DFT results

compound; symmetry; system; functional; remark; low-T effective defect formation energy, E_f^eff, for the on-stoichiometry crystal [eV]
Al₂Ca; No. 227; missing Al atom (V_Al); r2SCAN + dilute-defect thermodynamics; not checked against measurements; 1.36